the reactant complex of the gas-phase abstraction Ru(CH2CHCHCH2)(PhEt) + CH3 → Ru(cyclo[C(CHCH3)CHCHCHCHCH])(CH2CHCHCH2) + CH4, doublet; PhEt: ethylbenzene by r2SCAN-D4//ωB97X-D3(BJ) (remark: not checked against measurements) -> enthalpy change from the free reactants at 298 K -6.0 kJ mol⁻¹
gaseous Al(OH2)⁻, singlet, rearranged, anion of: aquaaluminium by ωB97X-D3(BJ) -> Al partial atomic charge (Hirshfeld) -0.33 e
reaction Mo((CH3)3CN)2* → Mo((CH3)3CN)* + (CH3)3CN* on Si-terminated hexagonal MoSi2(10-11) by harmonic transition-state theory on r2SCAN+rVV10//rev-vdW-DF2 (remark: the same calculation in rev-vdW-DF2 missed its lab check on barriers) -> log10 kf(200 °C) in s⁻¹ 6.0, log10 kf(300 °C) in s⁻¹ 7.3, log10 kf(400 °C) in s⁻¹ 8.2, log10 of the reverse reaction rate per site in s⁻¹ at unit coverages and 300 °C 3.2
Si substituting for Al at the coincidence interface of NiAl(110) with bcc Ta(110), Γ = 1/0.70 atoms/nm², 2:3 interface supercell, twisted by 0°, Ta lattice strained 0.1% and 0.1% by GGA-PBEsol (remark: not checked against measurements; an idealized interface, with no sites tried inside the Ta) -> minimum segregation energy over all sites, relative to a substitutional site in bulk NiAl (negative if bound) -0.30 eV
amorphous In-Ga-O with In:Ga = 1:5, Ga atom (neighbours O at 1.84, 1.89, 1.91 and 1.93 Å; nearest metal Ga at 3.13 Å; 4.45 Å from the defect) at an O vacancy (charge +1; the missing O was bonded to 2 In and 2 Ga; nearest metals Ga at 2.1 Å, In at 2.2 Å, In at 2.2 Å, Ga at 2.6 Å and Ga at 3.1 Å) by HSE06 on r2SCAN geometries (remark: not checked against measurements; a learned potential made the glass; this method's Ga and In couplings were 30 to 70% too small in two measured radicals; the isotropic part lacks core polarization; this form is never the stable one in HSE06) -> isotropic component of the ⁶⁹Ga hyperfine coupling tensor 117 MHz, smallest-magnitude principal value of the ⁶⁹Ga hyperfine tensor 113 MHz, principal ⁶⁹Ga HFCC (middle in magnitude) 114 MHz, principal ⁶⁹Ga hyperfine coupling constant of largest magnitude 124 MHz
gas-phase dissociative ionization e⁻ + AlMe2(NEtMe) → AlMe(NEtMe)⁺ + CH3 + 2 e⁻ by PBE0-D3(BJ)//ωB97X-D3(BJ) (remark: not checked against measurements) -> thermodynamic threshold (T = 0 K) 9.33 eV
Si-terminated C49-TiSi2(021) slab (cell edges a < c < b) with adsorbed SiBr2 by detailed balance with unit sticking on RPBE//rev-vdW-DF2 (remark: the same calculation in rev-vdW-DF2 missed its lab check on binding energies; some starts fell apart, so it may be short-lived) -> lg(k_des/s⁻¹) at T = 200 °C 2.5, lg(k_des/s⁻¹) at T = 300 °C 5.0, lg(k_des/s⁻¹) at T = 400 °C 6.7
bare Cu(111), reaction Si(nPr)Cl3 → Si(nPr)Cl2* + Cl* (Si(nPr)Cl3 = trichloro(propyl)silane), 0.88 nm² cell, gas at 10 Pa by transition-state theory on r2SCAN+rVV10 (remark: this method missed its lab check on sticking probabilities) -> activation energy of the reaction from the adsorbed state, from the local Arrhenius slope at 250 °C 0.85 eV, log10 of the first-order pre-exponential factor for reaction of the adsorbed species in s⁻¹ at 250 °C 12.4, lg(k/s⁻¹) for the reaction starting from the adsorbed state, 250 °C 4.2, log kb (base 10, backward reaction, s⁻¹) at 250 °C -3.9, log10 of the gross forward rate per site in s⁻¹ at 250 °C, not corrected for the reverse reaction -2.2